First-principles data

tetragonal CaMgAu₂ [No. 123]; r2SCAN+SOC; density of states within about 0.2 eV of the Fermi level 0.358 states/eV per atom; mean Fermi velocity 8.529 10⁵ m/s
GaNbO4 [C2/m], -1.5% biaxial strain in the (001) plane; r2SCAN meta-GGA; longest distance from O to its first shell of neighbours 2.180 Å; strain normal to the (001) plane 1.194 %
hexagonal Mo₃AsP₂ [No. 187]; DFT (PBEsol); phonon-limited resistivity at 300 K 12.3 μΩ cm
Pb3Bi2Te6 [R-3m]; r2SCAN+rVV10; electron effective mass 0.19 electron masses
trigonal AuGeAs [No. 156]; r2SCAN meta-GGA; lowest optical phonon at the zone centre (negative if imaginary) 105.0 cm⁻¹
orthorhombic Nb₅Cr [No. 65]; HSE06 hybrid DFT; volume 16.8 Å³ per atom
tetragonal KCaP [No. 129]; PBEsol on HSE06 bands with spin–orbit coupling; electron mobility at 300 K (mean over directions) 78.53 cm²/(V s); electron mobility at 300 K (in the basal plane) 82.21 cm²/(V s); electron mobility at 300 K (along c) 71.19 cm²/(V s)
trigonal ZrNiCuAl [No. 164]; PET-OMat-S (machine-learned potential); volume 15.1 Å³ per atom